Ta [Im-3m] (under a constant hydrostatic tension of 2 GPa, in tension along [111], other stresses relaxed, stress and strain counted from the hydrostatic state) was studied in DFT-r2SCAN (remark: the structure may change to another form before the highest stress; past the first instability in r2SCAN), where its length of the most stretched Ta–Ta bond at 20% tensile strain equals 3.444 Å, its length of the most stretched Ta–Ta bond at 22.5% tensile strain equals 3.516 Å, its length of the most stretched Ta–Ta bond at 25% tensile strain equals 3.588 Å, its length of the most stretched Ta–Ta bond at 27.5% tensile strain equals 3.659 Å, its length of the most stretched Ta–Ta bond at 30% tensile strain equals 3.731 Å and its length of the most stretched Ta–Ta bond at 32.5% tensile strain equals 3.803 Å.